{"formula": "(101) surface of α-cristobalite SiO2 with 4.9 Q³ silanols/nm²", "case": "band of the antisymmetric Si-Cl stretch of Cl bonded to Si (2 modes per cell) at the reacting site after the step O-SiMe3* + SiCl4 → O-SiCl3* + SiMe3Cl (earlier: SiMe3(NMe2) binds at O-H and loses NMe2 as HNMe2), 1.6 nm² supercell", "xc": "rev-vdW-DF2", "remark": "not checked against measurements; the product may have lower forms", "IR intensity per cell with the field normal to the surface [km/mol]": 0.2}